Calculated properties

compound, case, method, remark, "trap energy above the monoclinic HfO₂ valence band, +1/0 transition [eV]"
near-interface H interstitial in the m-HfO₂(001)/a-SiO₂ stack, "depth of 4.4 Å in amorphous SiO₂ from interface 2, 1 O neighbor(s) in charge state +1, 1 Si neighbor(s) in charge state -1", HISS, one site in one model; a metastable level in HSE06; its depth differs with its charge; the same calculation in HSE06 missed its lab check, 5.24